Calculated properties

| Compound | Functional | Remark | Adsorbate binding energy (negative = attractive) [eV] | Formation energy E_f with respect to gaseous HI, SiH₄ and H₂ [eV] |
|---|---|---|---|---|
| SiH₂I₂ on the (111) surface of molybdenum | r2SCAN+rVV10//rev-vdW-DF2 | the same calculation in rev-vdW-DF2 missed its lab check; some starts fell apart, so it may be short-lived | -1.37 | -2.78 |